First-principles data

Within PET-MAD (a learned potential), oxygen on Pd(111), after 1 L of O2 at 700 K is found to have a differential adsorption energy of atomic oxygen at the coverage reached of -2.23 eV and an E_ads,avg(O) of -2.21 eV. Within r²SCAN (VASP, on a learned potential's structure, mesh: 2), B migration along Si²⁺-O-Si⁴⁺ at the Si(001)/SiO2 interface (model B, across site 21, Si-O-Si angle 150°) is found to have a hopping barrier of 0.31 eV.